beryllium cadmium sulfide (BeCd4S5) in I-4m2 was studied in DFT-PBEsol, where its mean atomic volume equals 22.3 Å³/atom.
Hf2CrMn3 in R-3m (+1.5% uniaxial strain along [1-100]) was studied in DFT-PBEsol, where its mean atomic volume equals 13.9 Å³/atom.
Within DFT-HSE06, potassium tantalum fluoride (KTaF6) in R-3m (in the unit cell of TlTaF6) is found to have a calculated energy band gap of 8.42 eV.
Within DFT-r2SCAN, intermetallic V3Zn6Al2Ga in C2/m is found to have an a-axis length of 9.392 Å, a lattice parameter b of 5.324 Å, a lattice parameter c of 6.585 Å, a density of 6.747 g cm⁻³, a mean nearest-neighbour distance of 2.655 Å and a β angle of the conventional unit cell of 91.48 degrees.
potassium silver aluminum fluoride (KAgAlF6) in C2 was studied in SevenNet-l3i5 (machine-learned potential) (remark: doubtful), where its formation energy from the elements equals -2.66 eV per atom.
Ti3VSi2Ge2 in Pm was studied in DFT-HSE06 (remark: doubtful: it includes the strain energy of another functional's geometry), where its formation energy from the elements equals -0.59 eV per atom.
Within PET-OMat-S (machine-learned potential), D019 GaFe3 (under uniaxial strain of -0.8% in the [0001] direction) is found to have a softest optical mode frequency at q = 0 (negative if unstable) of 129.6 1/cm.
strontium tin fluoride (SrSnF6) in P312 was studied in DFT-r2SCAN, where its softest optical mode frequency at q = 0 (negative if unstable) equals 55.93 1/cm, its average high-frequency dielectric constant equals 1.974, its n_avg (long-wavelength limit, mean over directions) equals 1.405 and its extraordinary minus ordinary refractive index equals 0.021.